compound; system; functional; remark; formation energy E_f [eV]
InGaTe2; neutral point defect V(In) in a sheet, supercell size: 36 atoms, reference: pure elements; r²SCAN+SOC; doubtful: it includes the strain energy of another functional's geometry; 2.79